Calculated properties

LaGaN (#166) was studied in r2SCAN, where its wavelength (dip in reflectance) equals 410 nm and its reflectance (dip in reflectance) equals 33 %.
FeIrP (#216) was studied in r2SCAN, where its wavelength (dip in reflectance) equals 520 nm and its reflectance (dip in reflectance) equals 56 %.